rev-vdW-DF2 gives the reaction SiCl3N(C(CH3)(NCH3))(CH3)* → Me-amd* + SiCl3* on Co/Si-terminated CoSi(100) (Me-amd: N,N'-dimethylacetamidinate) (remark: this method missed its lab check; a lower, chelated state may have been missed; DFT didn't follow the whole path) a barrier height from the adsorbed reactant to the transition state of 0.20 eV.
HSE06 hybrid DFT gives F on O's site next to interstitial H in monoclinic HfO2 in P21/c (on the O site with 3 Hf neighbours at a mean 2.08 Å, net spin 1 μB at charge +1 and 0 μB at charge 0, in a metastable form at charge +1) (remark: one charge is never the lowest (negative U); one vibration describes it poorly; such values missed their lab check) an electron–phonon coupling strength (Huang–Rhys factor) in charge state +1, from the geometry of charge state 0 of 47, an effective vibrational energy ħΩ of the charge +1 state along the +1/0 configuration coordinate of 32 meV, an electron–phonon coupling strength (Huang–Rhys factor) in charge state 0, from the geometry of charge state +1 of 46, an effective vibrational energy ħΩ of the charge 0 state along the +1/0 configuration coordinate of 47 meV and a full width at half maximum of the emission band at 0 K for electron capture at charge +1 of 0.65 eV.
ωB97M-V/SMD//B3LYP-D4 with no outer waters and a literature proton hydration energy gives the ligand exchange [Sb(OH)6]⁻ + H⁺ + Cl⁻ → [SbCl(OH)5]⁻ + H2O in water (remark: not checked against measurements, and ωB97M-V/SMD's mean absolute error on binding constants is 8.1 log units) a logarithm of the equilibrium constant (log_10 K) at 25 °C of 7.3 and a standard reaction Gibbs energy at 25 °C of -41.4 kJ mol⁻¹.
r²SCAN-D4/SMD//B3LYP-D4 with no outer waters predicts that the aqueous equilibrium [Mo(H2O)6]³⁺ + H2PO4⁻ ⇌ [Mo(H2PO4)(H2O)5]²⁺ + H2O (ligand, in any protonation state: phosphate) (remark: the same calculation in ωB97M-V/SMD missed its lab check; the method's mean absolute error on like measurements is 8.8 log units) has a decadic logarithm of the complexation constant at 25 °C of 11.1.